compound	space group	method	result
NbKRb2O4	I-42m, tetragonal	TM	ΔE_f -2.16 eV/atom
AgRu2Mo	P4/mmm, tetragonal	DFT (PBEsol)	bulk modulus B_0 224 GPa